LDA predicts that rhombohedral Zr2N2ClBr (space group R3m) has a harmonic average of the effective mass of holes over crystal directions of 0.968 m_e. PBE+D3(BJ) gives a freestanding sheet of monoclinic W2SSe3 (space group C2/m) (2 monolayers) a harmonic average of the effective mass of holes over crystal directions of 1.193 m_e.